Calculated properties

With r2SCAN+rVV10, we obtain for a restructured amorphous InGaZnO4 surface bearing OH groups following uptake of 5.2 HCl per nm² (surface unit cell of 1.16 nm²) (remark: a rebuilt layer, which a real surface needn't reach; from a provisional projection; one patch of a glass that a learned potential made) an initial mean ICOHP of the Zn–O back bonds that survive modification, for surface Zn that ends up lifted and bonded to 3 added Cl of -1.89 eV and an average ICOHP of the intact Zn–O back bonds after modification for a lifted surface Zn atom bonded to 3 added Cl of -1.55 eV.
Calculations on hydroxylated monoclinic HfO2(001), with 7.6 bridging OH per nm², after adsorbing 0.9 HF per nm² (1.05 nm² cell) with r2SCAN+rVV10 (remark: from a provisional projection) yield a pre-modification mean ICOHP of the back bonds to O that survive, at surface Hf that becomes bonded to 1 added F of -5.05 eV and a mean ICOHP of the intact Hf–O back bonds after modification, for surface Hf bonded to 1 added F of -4.33 eV.